Simulation summary

Ag<sub>2</sub>SbTeO<sub>7</sub> (space group Imma), compare: mixture by BEEF-vdW => energy of formation ΔE<sub>f</sub> at the BEEF-vdW level -0.729 eV atom⁻¹, formation energy uncertainty from the BEEF-vdW ensemble 0.157 eV atom⁻¹, uncertainty in the energy above the competing-phase mixture 58 meV atom⁻¹, ensemble probability of stability against decomposition into its competing phases 11 %
1 µm of AlP, doped to 1e15 cm⁻³ by VASP (mBJ) => V<sub>BR</sub> 67.8 V, electron-initiated impact ionisation threshold 3.83 eV
Hf<sub>2</sub>Nb<sub>3</sub>C<sub>4</sub> (space group C2/m) by r²SCAN => volume per atom 12.9 Å^3/atom
TaReO6 (space group P21) by r²SCAN+rVV10 => theoretical density 7.46 g cm⁻³, energy relative to competing phases 9 meV atom⁻¹, cohesive energy E<sub>c</sub> 6.47 eV atom⁻¹
Si(110) with an overlayer of Ir by PBEsol line-up and work functions (HSE06 valence edge cancels) => slope parameter S 0.10
CdCl2 (space group P-31m) by r²SCAN+D4 => magnetic moment 0.00 Bohr magnetons per atom
CsNa3O2 (space group C2/m) by r²SCAN => theoretical density 3.40 g cm⁻³, energy relative to competing phases 61 meV atom⁻¹, cohesive energy E<sub>c</sub> 2.83 eV atom⁻¹
CeIr<sub>3</sub> (space group Pm-3m), (221) face by GGA-PBE => WF 3.95 eV
Ba3LaRhO6 (space group R-3c) by r²SCAN => volume per atom 16.8 Å^3/atom
orthorhombic zirconium ruthenium phosphide by r²SCAN => magnetic moment 0.00 Bohr magnetons per atom
DyZrSb (space group I4/mmm), (001) face by RPBE => activation barrier E<sub>a</sub> for NH<sub>3</sub>(ads) dissociation calculated with the RPBE functional 1.20 eV, dissociative adsorption barrier of gas-phase NH<sub>3</sub> (RPBE) 0.60 eV, DFT-RPBE energy of side-by-side NH<sub>3</sub> dissociation products -0.74 eV, transition-state energy E<sub>TS</sub> for dissociative adsorption of NH<sub>3</sub> with the RPBE functional 0.60 eV, ΔE<sub>ads</sub> of undissociated NH<sub>3</sub> at the RPBE level -0.61 eV
HfRhPd<sub>2</sub> (space group P4/mmm) by r²SCAN => formation energy from the elements -0.82 eV atom⁻¹